Simulation summary

Crystal  Symmetry  Theory  Result
Y₈SbTe₄Se₃  R-3m, #166  r2SCAN+rVV10  Drude plasma frequency 3.17 eV; Fermi velocity vF (rms) 4.82 ×10⁵ m/s; product of electrical resistivity ρ and carrier mean free path λ 26.3 ×10⁻¹⁶ Ω m²; minimum plasma energy ħω_p 2.43 eV; largest intraband plasma frequency 3.47 eV; resistivity scaling figure of merit ρλ for the best axis 22.3 ×10⁻¹⁶ Ω m²
C10H16MoN6  P-1  r2SCAN+rVV10  mean atoms-in-molecules (AIM) charge on Mo 1.31 e; mean atoms-in-molecules (AIM) charge on C 0.60 e; mean atoms-in-molecules (AIM) charge on N -1.26 e; mean atoms-in-molecules (AIM) charge on H 0.01 e
Ca₂HfRh₄As₃  P-4m2, #115  r2SCAN meta-GGA  5d-projected electron count per Hf site in the occupied bands 3.0; occupied Hf 5d band center relative to the Fermi level -3.05 eV; 4d-projected electron count per Rh site in the occupied bands 8.4; occupied Rh 4d band center relative to the Fermi level -2.89 eV; 4s-projected electron count per As site in the occupied bands 1.6; occupied As 4s band center relative to the Fermi level -12.15 eV
Cs2AgNiCl6  I4/mmm  r2SCAN+U+rVV10  3p-projected electron count per Cl site in the occupied bands 5.6; occupied Cl 3p band center relative to the Fermi level -2.15 eV